Relaxed structures from a DFT study of interstitial H at the Ga core of the 30° Shockley partial in GaP (F-43m)

They can include metastable forms and reference structures, such as a clean host or a free molecule. Learned potentials proposed many of the starting structures, and made any amorphous part.

The defect in the perfect supercell (Ga288HP288, net moment 1 μB), relaxed in r2SCAN:
577
Lattice="20.0321 -18.8864 0 20.0321 18.8864 0 0 0 15.4207" pbc="T T T"
P 20.032 -16.526 0.001
Ga 22.258 -15.74 0.002
P 15.579 -13.378 0.001
P 22.257 -13.379 0.001
Ga 17.805 -12.591 0.001
Ga 24.483 -12.593 0.002
P 11.128 -10.23 0.001
P 17.803 -10.23 0.002
P 24.482 -10.232 0.003
Ga 13.354 -9.443 0.001
Ga 20.027 -9.443 0.003
Ga 26.707 -9.446 0.013
P 13.353 -7.083 0.001
P 20.029 -7.082 -0.001
Ga 8.903 -6.296 0.001
Ga 15.578 -6.295 0
Ga 28.937 -6.292 0.013
P 8.903 -3.935 0.001
P 15.579 -3.934 0
P 28.936 -3.932 0.003
P 35.615 -3.934 0.003
Ga 4.452 -3.148 0.002
Ga 11.129 -3.149 0.001
Ga 17.805 -3.147 -0.001
Ga 31.163 -3.146 0.002
P 4.452 -0.788 0.002
P 11.129 -0.789 0.002
P 17.805 -0.786 0
P 24.482 -0.783 -0.001
P 31.161 -0.785 0.001
P 37.839 -0.786 0.002
Ga 0.001 0 0.002
Ga 6.678 -0.002 0.002
Ga 13.354 0 0.001
Ga 20.031 0.002 0
Ga 26.707 0.005 0.003
Ga 33.387 0.001 0.002
P 6.678 2.358 0.002
P 13.355 2.361 0.002
P 20.031 2.362 0
P 26.708 2.365 0.002
P 33.386 2.362 0.001
Ga 8.905 3.141 0.004
Ga 15.58 3.148 0.001
Ga 28.935 3.15 0.001
Ga 35.612 3.148 0.001
Ga 22.256 3.151 0.001
P 8.907 5.5 0.007
P 15.58 5.509 0.002
P 22.257 5.511 0.001
P 28.935 5.51 0.001
Ga 11.13 6.294 0.003
Ga 17.806 6.296 0.001
Ga 24.483 6.297 0.001
Ga 31.16 6.296 0.001
P 11.129 8.656 0.004
P 17.806 8.657 0.002
P 24.483 8.657 0.001
Ga 13.356 9.443 0.003
Ga 20.032 9.444 0.002
Ga 26.709 9.444 0.001
P 13.364 11.804 0.007
P 20.034 11.805 0.002
P 26.709 11.804 0.001
Ga 15.588 12.592 0.005
Ga 22.259 12.591 0.002
P 22.259 14.952 0.002
Ga 17.808 15.74 0.002
Ga 18.919 -15.738 1.929
P 18.919 -13.378 1.929
P 25.597 -13.379 1.93
Ga 14.467 -12.591 1.929
Ga 21.144 -12.591 1.929
P 14.466 -10.23 1.929
P 21.143 -10.23 1.929
P 27.823 -10.233 1.936
Ga 10.015 -9.443 1.929
Ga 16.691 -9.443 1.929
Ga 23.369 -9.443 1.93
P 10.015 -7.083 1.928
P 16.69 -7.082 1.927
P 23.371 -7.082 1.921
P 30.051 -7.082 1.936
Ga 12.24 -6.296 1.928
Ga 18.916 -6.295 1.926
Ga 25.598 -6.296 1.914
Ga 32.277 -6.295 1.931
P 5.565 -3.935 1.929
P 12.242 -3.936 1.928
P 18.919 -3.934 1.926
P 25.597 -3.935 1.921
P 32.275 -3.934 1.93
Ga 7.791 -3.148 1.929
Ga 14.467 -3.147 1.928
Ga 21.145 -3.148 1.923
Ga 27.822 -3.146 1.93
Ga 34.501 -3.147 1.93
P 1.114 -0.787 1.929
P 7.791 -0.788 1.929
P 14.467 -0.787 1.928
P 21.144 -0.786 1.926
P 27.822 -0.785 1.929
P 34.5 -0.786 1.929
Ga 3.339 0 1.929
Ga 10.017 -0.003 1.93
Ga 16.692 0.001 1.927
Ga 23.369 0.004 1.926
Ga 30.048 0.001 1.929
Ga 36.726 0.001 1.929
P 3.339 2.36 1.929
P 10.018 2.357 1.931
P 16.693 2.361 1.928
P 23.369 2.364 1.928
P 30.047 2.362 1.929
P 36.725 2.361 1.929
Ga 5.565 3.147 1.929
Ga 12.242 3.147 1.93
Ga 18.918 3.149 1.928
Ga 32.273 3.148 1.929
Ga 25.595 3.15 1.929
P 12.242 5.508 1.931
P 18.919 5.51 1.929
P 25.596 5.511 1.929
P 32.273 5.509 1.929
Ga 7.791 6.293 1.931
Ga 14.468 6.296 1.93
Ga 21.144 6.298 1.928
Ga 27.822 6.296 1.929
P 14.468 8.656 1.931
P 21.145 8.658 1.929
P 27.822 8.657 1.929
Ga 10.016 9.443 1.932
Ga 16.694 9.444 1.93
Ga 23.371 9.444 1.929
P 16.697 11.804 1.932
P 23.372 11.805 1.929
Ga 18.922 12.592 1.93
Ga 25.597 12.591 1.929
P 18.921 14.953 1.93
Ga 21.146 15.739 1.929
P 26.71 -7.083 3.842
Ga 22.255 -6.295 3.848
Ga 24.482 -3.145 3.848
P 20.032 -16.525 3.856
Ga 22.258 -15.739 3.857
P 15.58 -13.378 3.856
P 22.258 -13.378 3.856
Ga 17.805 -12.591 3.856
Ga 24.483 -12.591 3.857
P 11.128 -10.23 3.856
P 17.805 -10.23 3.856
P 24.483 -10.23 3.857
Ga 13.353 -9.443 3.856
Ga 20.03 -9.443 3.856
Ga 26.71 -9.443 3.861
P 13.352 -7.083 3.855
P 20.029 -7.082 3.852
Ga 8.903 -6.296 3.856
Ga 15.577 -6.295 3.854
Ga 28.935 -6.295 3.861
P 8.903 -3.935 3.856
P 15.58 -3.934 3.855
P 22.257 -3.934 3.851
P 28.935 -3.934 3.857
P 35.613 -3.934 3.857
Ga 4.452 -3.148 3.857
Ga 11.129 -3.15 3.856
Ga 17.805 -3.147 3.853
Ga 31.161 -3.147 3.857
P 4.452 -0.787 3.857
P 11.13 -0.79 3.856
P 17.805 -0.786 3.854
P 24.482 -0.784 3.852
P 31.161 -0.786 3.856
P 37.839 -0.786 3.857
Ga 0 0 3.857
Ga 6.678 0 3.857
Ga 13.355 0 3.856
Ga 20.031 0.001 3.853
Ga 26.708 0.002 3.856
Ga 33.387 0.001 3.857
P 6.678 2.36 3.857
P 13.355 2.361 3.857
P 20.031 2.362 3.855
P 26.708 2.363 3.856
P 33.386 2.361 3.856
Ga 8.904 3.146 3.857
Ga 15.581 3.148 3.856
Ga 28.934 3.149 3.856
Ga 35.612 3.148 3.856
Ga 22.256 3.151 3.854
P 8.903 5.508 3.858
P 15.581 5.509 3.857
P 22.257 5.511 3.856
P 28.934 5.509 3.856
Ga 11.129 6.296 3.858
Ga 17.806 6.296 3.857
Ga 24.483 6.297 3.856
Ga 31.16 6.296 3.856
P 11.128 8.657 3.86
P 17.807 8.657 3.857
P 24.483 8.657 3.857
Ga 13.354 9.444 3.858
Ga 20.032 9.444 3.857
Ga 26.709 9.444 3.856
P 13.356 11.805 3.858
P 20.036 11.805 3.857
P 26.709 11.804 3.856
Ga 15.582 12.592 3.858
Ga 22.26 12.592 3.856
P 22.259 14.952 3.857
Ga 17.807 15.739 3.857
Ga 18.919 -15.738 5.784
P 18.919 -13.378 5.784
P 25.596 -13.378 5.785
Ga 14.467 -12.591 5.784
Ga 21.144 -12.591 5.784
P 14.466 -10.23 5.784
P 21.143 -10.23 5.783
P 27.82 -10.228 5.791
Ga 10.015 -9.443 5.784
Ga 16.692 -9.443 5.783
Ga 23.368 -9.441 5.783
P 10.015 -7.083 5.784
P 16.689 -7.082 5.781
P 23.367 -7.08 5.776
P 30.046 -7.081 5.791
Ga 12.241 -6.296 5.784
Ga 18.913 -6.295 5.778
Ga 25.595 -6.294 5.761
Ga 32.274 -6.295 5.786
P 5.565 -3.935 5.784
P 12.242 -3.936 5.784
P 18.917 -3.934 5.78
P 25.594 -3.932 5.776
P 32.274 -3.934 5.785
Ga 7.791 -3.149 5.784
Ga 14.467 -3.148 5.783
Ga 21.142 -3.146 5.778
Ga 27.82 -3.146 5.783
Ga 34.5 -3.147 5.785
P 1.114 -0.786 5.784
P 7.791 -0.788 5.784
P 14.468 -0.787 5.783
P 21.143 -0.785 5.78
P 27.821 -0.785 5.783
P 34.5 -0.786 5.784
Ga 3.339 0 5.784
Ga 10.017 -0.004 5.783
Ga 16.693 0.001 5.783
Ga 23.368 0.006 5.778
Ga 30.048 0.001 5.784
Ga 36.726 0.001 5.784
P 3.339 2.361 5.784
P 10.018 2.356 5.782
P 16.693 2.361 5.784
P 23.369 2.365 5.781
P 30.047 2.362 5.784
P 36.725 2.361 5.784
Ga 5.565 3.147 5.785
Ga 12.242 3.148 5.784
Ga 18.919 3.149 5.783
Ga 25.596 3.15 5.783
Ga 32.273 3.148 5.784
P 12.242 5.509 5.785
P 18.919 5.509 5.784
P 25.596 5.51 5.784
P 32.273 5.509 5.784
Ga 7.79 6.296 5.786
Ga 14.468 6.296 5.784
Ga 21.144 6.297 5.784
Ga 27.822 6.296 5.784
P 14.468 8.656 5.785
P 21.145 8.657 5.784
P 27.822 8.657 5.784
Ga 10.014 9.445 5.788
Ga 16.694 9.444 5.785
Ga 23.37 9.444 5.784
P 16.699 11.804 5.782
P 23.372 11.805 5.784
Ga 18.923 12.592 5.783
Ga 25.597 12.591 5.784
P 18.921 14.953 5.784
Ga 21.146 15.739 5.784
P 20.032 -16.525 7.711
Ga 22.258 -15.739 7.712
P 15.579 -13.378 7.711
P 22.257 -13.378 7.712
Ga 17.805 -12.591 7.711
Ga 24.483 -12.592 7.713
P 11.128 -10.23 7.711
P 17.804 -10.23 7.711
P 24.482 -10.231 7.711
Ga 13.354 -9.443 7.711
Ga 20.03 -9.444 7.71
Ga 26.706 -9.439 7.721
P 13.354 -7.083 7.711
P 20.022 -7.082 7.705
P 26.695 -7.072 7.687
Ga 8.903 -6.296 7.711
Ga 15.579 -6.295 7.71
Ga 22.243 -6.293 7.697
Ga 28.93 -6.293 7.721
P 8.903 -3.935 7.711
P 15.58 -3.934 7.71
P 22.254 -3.932 7.706
P 28.935 -3.932 7.711
P 35.615 -3.933 7.711
Ga 4.452 -3.148 7.711
Ga 11.129 -3.149 7.711
Ga 17.805 -3.147 7.709
Ga 24.477 -3.134 7.697
Ga 31.162 -3.146 7.713
P 4.452 -0.788 7.711
P 11.129 -0.788 7.711
P 17.806 -0.786 7.71
P 24.48 -0.777 7.705
P 31.161 -0.785 7.712
P 37.839 -0.786 7.711
Ga 0.001 0 7.711
Ga 6.678 -0.002 7.711
Ga 13.355 0 7.711
Ga 20.031 0.001 7.709
Ga 26.709 0.003 7.71
Ga 33.387 0.001 7.712
P 6.678 2.358 7.711
P 13.355 2.361 7.712
P 20.031 2.362 7.71
P 26.709 2.363 7.711
P 33.386 2.362 7.711
Ga 8.906 3.139 7.708
Ga 15.58 3.148 7.711
Ga 22.257 3.15 7.71
Ga 28.935 3.15 7.711
Ga 35.612 3.148 7.711
P 8.908 5.496 7.705
P 15.58 5.509 7.712
P 22.257 5.51 7.711
P 28.935 5.51 7.711
Ga 11.129 6.296 7.713
Ga 17.806 6.296 7.712
Ga 24.483 6.297 7.711
Ga 31.16 6.296 7.711
P 11.126 8.658 7.717
P 17.806 8.657 7.712
P 24.483 8.657 7.712
Ga 13.354 9.444 7.713
Ga 20.032 9.444 7.712
Ga 26.709 9.444 7.712
P 13.368 11.804 7.705
P 20.034 11.805 7.712
P 26.709 11.804 7.712
Ga 15.59 12.592 7.709
Ga 22.259 12.591 7.712
P 22.258 14.952 7.712
Ga 17.808 15.74 7.711
Ga 18.919 -15.738 9.639
P 18.918 -13.378 9.639
P 25.596 -13.385 9.639
Ga 14.467 -12.59 9.639
Ga 21.143 -12.592 9.638
P 27.822 -10.26 9.641
P 14.466 -10.23 9.639
P 21.143 -10.23 9.639
Ga 10.015 -9.443 9.639
Ga 16.692 -9.443 9.639
Ga 23.369 -9.444 9.636
Ga 30.042 -9.439 9.647
P 10.015 -7.082 9.639
P 16.691 -7.082 9.638
P 23.339 -7.081 9.633
P 30.076 -7.072 9.641
Ga 12.241 -6.296 9.639
Ga 18.915 -6.294 9.636
Ga 32.294 -6.294 9.63
Ga 25.532 -6.249 9.578
P 5.565 -3.935 9.639
P 12.242 -3.935 9.639
P 18.918 -3.934 9.637
P 25.585 -3.904 9.633
P 32.28 -3.931 9.639
Ga 7.79 -3.148 9.639
Ga 14.467 -3.147 9.638
Ga 21.143 -3.146 9.636
Ga 27.823 -3.145 9.636
Ga 34.504 -3.144 9.639
P 1.113 -0.788 9.639
P 7.791 -0.788 9.639
P 14.467 -0.787 9.639
P 21.144 -0.785 9.637
P 27.822 -0.784 9.639
P 34.502 -0.784 9.639
Ga 3.338 -0.002 9.639
Ga 10.017 -0.002 9.639
Ga 16.693 0.001 9.638
Ga 23.369 0.004 9.636
Ga 30.048 0.003 9.638
Ga 36.727 0.002 9.639
P 3.337 2.357 9.639
P 10.017 2.358 9.639
P 16.693 2.361 9.639
P 23.37 2.364 9.638
P 30.048 2.363 9.639
P 36.726 2.362 9.639
Ga 5.563 3.143 9.639
Ga 12.242 3.148 9.639
Ga 18.919 3.149 9.638
Ga 25.596 3.15 9.639
Ga 32.274 3.149 9.639
P 12.241 5.509 9.64
P 18.919 5.509 9.639
P 25.596 5.51 9.639
P 32.273 5.51 9.639
Ga 7.796 6.276 9.63
Ga 14.467 6.296 9.64
Ga 21.144 6.297 9.639
Ga 27.822 6.296 9.639
P 14.467 8.657 9.64
P 21.145 8.657 9.639
P 27.822 8.657 9.639
Ga 16.693 9.444 9.64
Ga 23.37 9.444 9.639
P 16.696 11.805 9.639
P 23.371 11.804 9.639
Ga 18.921 12.591 9.639
Ga 25.597 12.591 9.639
P 18.92 14.952 9.639
Ga 21.145 15.738 9.639
H 27.549 -7.676 10.113
P 26.842 -7.176 11.335
P 20.029 -16.528 11.567
Ga 22.255 -15.745 11.567
P 15.58 -13.376 11.567
P 22.251 -13.386 11.566
Ga 17.806 -12.59 11.567
Ga 24.476 -12.608 11.567
P 11.128 -10.23 11.566
P 17.804 -10.23 11.566
P 24.459 -10.249 11.574
Ga 26.694 -9.537 11.593
Ga 13.354 -9.443 11.566
Ga 20.03 -9.443 11.567
P 13.354 -7.083 11.566
P 20.024 -7.082 11.566
Ga 8.903 -6.296 11.566
Ga 15.579 -6.295 11.566
Ga 22.245 -6.292 11.569
Ga 29.018 -6.25 11.593
P 8.903 -3.935 11.566
P 15.58 -3.934 11.566
P 22.254 -3.932 11.565
P 28.944 -3.905 11.574
P 35.614 -3.934 11.567
Ga 4.452 -3.148 11.567
Ga 11.129 -3.149 11.566
Ga 17.805 -3.147 11.565
Ga 24.477 -3.137 11.569
Ga 31.174 -3.134 11.567
P 4.452 -0.788 11.567
P 11.129 -0.788 11.567
P 17.806 -0.786 11.565
P 24.481 -0.779 11.566
P 31.166 -0.777 11.566
P 37.838 -0.787 11.567
Ga -0.001 -0.002 11.567
Ga 6.678 -0.002 11.567
Ga 13.355 0 11.566
Ga 20.031 0.001 11.565
Ga 26.709 0.003 11.567
Ga 33.392 0.006 11.567
P 6.677 2.358 11.567
P 13.354 2.361 11.567
P 20.031 2.362 11.566
P 26.709 2.363 11.566
P 33.388 2.365 11.567
Ga 8.905 3.142 11.568
Ga 15.58 3.148 11.566
Ga 28.935 3.15 11.567
Ga 22.257 3.15 11.566
Ga 35.614 3.15 11.567
P 8.904 5.501 11.567
P 15.58 5.509 11.567
P 22.257 5.511 11.566
P 28.935 5.51 11.567
Ga 11.128 6.294 11.569
Ga 17.806 6.296 11.567
Ga 24.483 6.297 11.567
Ga 31.16 6.296 11.567
P 11.13 8.656 11.569
P 17.806 8.657 11.567
P 24.483 8.657 11.567
Ga 13.356 9.445 11.569
Ga 20.032 9.444 11.567
Ga 26.709 9.444 11.567
P 13.362 11.806 11.567
P 20.034 11.805 11.567
P 26.709 11.804 11.567
Ga 15.586 12.592 11.569
Ga 22.259 12.591 11.567
P 22.258 14.952 11.567
Ga 17.808 15.739 11.567
Ga 18.919 -15.739 13.495
P 18.917 -13.379 13.495
P 25.596 -13.383 13.496
Ga 14.467 -12.59 13.494
Ga 21.143 -12.593 13.495
P 14.466 -10.23 13.494
P 21.138 -10.232 13.496
P 27.828 -10.249 13.52
Ga 10.015 -9.443 13.494
Ga 16.692 -9.443 13.494
Ga 23.361 -9.445 13.502
P 10.015 -7.082 13.494
P 16.69 -7.082 13.494
P 23.371 -7.086 13.484
P 30.068 -7.081 13.52
Ga 12.241 -6.296 13.494
Ga 18.914 -6.295 13.494
Ga 25.604 -6.301 13.474
Ga 32.292 -6.293 13.501
P 5.565 -3.935 13.494
P 12.242 -3.935 13.494
P 18.917 -3.934 13.493
P 25.6 -3.934 13.484
P 32.278 -3.932 13.496
Ga 7.79 -3.149 13.494
Ga 14.467 -3.147 13.493
Ga 21.142 -3.146 13.493
Ga 27.821 -3.137 13.501
Ga 34.504 -3.146 13.495
P 1.113 -0.787 13.495
P 7.791 -0.788 13.495
P 14.467 -0.787 13.494
P 21.144 -0.785 13.493
P 27.822 -0.779 13.496
P 34.501 -0.785 13.495
Ga 3.339 -0.002 13.495
Ga 10.017 -0.003 13.495
Ga 16.693 0.001 13.493
Ga 23.369 0.005 13.494
Ga 30.049 0.003 13.495
Ga 36.727 0.001 13.495
P 3.338 2.359 13.495
P 10.017 2.357 13.496
P 16.693 2.361 13.494
P 23.369 2.365 13.494
P 30.048 2.364 13.495
P 36.725 2.361 13.495
Ga 5.564 3.143 13.495
Ga 12.242 3.147 13.495
Ga 18.918 3.149 13.493
Ga 25.596 3.15 13.494
Ga 32.274 3.15 13.495
P 12.242 5.508 13.496
P 18.919 5.51 13.494
P 25.596 5.51 13.494
P 32.273 5.51 13.494
Ga 7.794 6.278 13.501
Ga 14.468 6.296 13.495
Ga 21.144 6.297 13.494
Ga 27.822 6.297 13.494
P 14.468 8.657 13.496
P 21.145 8.657 13.495
P 27.822 8.657 13.494
Ga 10.019 9.442 13.495
Ga 16.694 9.444 13.495
Ga 23.37 9.444 13.494
P 16.697 11.805 13.496
P 23.371 11.804 13.495
Ga 18.922 12.592 13.495
Ga 25.597 12.591 13.494
P 18.92 14.952 13.495
Ga 21.146 15.739 13.495
P 26.715 -7.087 15.409
Ga 22.258 -6.297 15.414
P 22.259 -3.936 15.416
Ga 24.485 -3.147 15.414
